DFT results

Q: What does r²SCAN molecular dynamics give for one impact of a neutral 25 eV He atom on uncovered W(100) substrate (incident along the normal, on a line that passes 1.87 Å from W at the top and 0.60 Å from W 1.5 Å below the top, slab at 0 K) (remark: not checked against measurements; one trajectory, not a mean)?
A: The number of ruptured substrate bonds in the final configuration is 0.00.

Task: estimate the PBEsol molecular dynamics result for one impact of a neutral 14.3 eV Xe atom on uncovered Pt(111) substrate (incident at 45° from the normal, on a line that passes 0.44 Å from Pt at the top and 1.89 Å from Pt at the top, slab at 0 K) (remark: not checked against measurements; one trajectory, not a mean).
Answer: number of ruptured substrate bonds in the final configuration 0.00

Q: What does r²SCAN molecular dynamics give for one impact of a neutral 25 eV Ar atom on adsorbate-free buckled-dimer Si(100)-p(2×2) surface (incident along the normal, on a line that passes 1.31 Å from Si 0.7 Å below the top and 0.90 Å from Si 1.4 Å below the top, slab at 0 K) (remark: not checked against measurements; one trajectory, not a mean)?
A: The number of the slab's bonds left broken (between the atoms that remain, after relaxing) is 8 and the number of new bonds in the slab (between the atoms that remain, after relaxing) is 8.

Q: What does r²SCAN molecular dynamics give for one impact of a neutral 50 eV Ar atom on fluorinated monoclinic HfO2(-111), with 18.3 F per nm² (incident along the normal, aimed at a point 0.1 Å from the middle of the widest gap between the top atoms, on a line that passes 1.73 Å from F 1.0 Å above the top and 1.85 Å from F 0.3 Å above the top, slab at 0 K) (remark: not checked against measurements; a longer run might end differently; one trajectory, not a mean)?
A: The number of the slab's bonds left broken (between the atoms that remain, after relaxing) is 0.00.